Computed values

When K2Ag2SeTe (#99) (ε_[001] = +1.6%, uniaxial) is calculated with DFT-PBEsol, the lattice constant a is 4.565 Å, the lattice constant c is 7.894 Å, the density is 5.053 g/cm³, the mean distance to the nearest neighbour is 3.000 Å, the shortest distance from Ag to its first shell of neighbours is 2.800 Å and the longest distance from Ag to its first shell of neighbours is 2.853 Å.

We ran MACE-MPA-0 (machine-learned potential) on CaCoNiAs2 (#119) (-1% (110) biaxial strain) and found that its energy relative to the unstrained cell is 1.037 meV/atom and its mean in-plane stress, positive in tension is -1.042 GPa.

We ran DFT (LDA) on WMoRu6 (#187) and found that its density of states within about 0.2 eV of the Fermi level is 0.976 states/eV per atom.

We ran DFT-r2SCAN on LaYPt4Si4 (Cmmm) (+1% uniaxial strain along [100]) and found that its lattice constant a is 6.114 Å, its lattice constant b is 9.921 Å, its lattice constant c is 6.006 Å, its density is 10.22 g/cm³, its mean distance to the nearest neighbour is 2.584 Å and its shortest distance from Pt to its first shell of neighbours is 2.406 Å.

When ReSSe (#186) is calculated with DFT (LDA), the density of states within about 0.2 eV of the Fermi level is 0.713 states/eV per atom.

When WMo2N3 (C2/m) (C2/m order with 50% unlike pairs) is calculated with DFT-r2SCAN, the lattice constant a is 12.45 Å, the lattice constant b is 2.846 Å, the lattice constant c is 7.556 Å, the density is 11.52 g/cm³, the mean distance to the nearest neighbour is 2.169 Å and the β of the conventional cell is 115.9 °.

We ran DFT-PBE on Mn3Co2Ni (P4/mmm) and found that its net magnetic moment is 2.14 μB per atom.

We ran SevenNet-0 (machine-learned potential) on Cu2InAlO4 (#164) and found that its volume is 12.2 Å³ per atom.